DFT results

Cu₅Fe₃ (P2/m, No. 10) (external pressure of 16 GPa) was studied in EAM (force field), where its volume equals 10.8 Å³ per atom.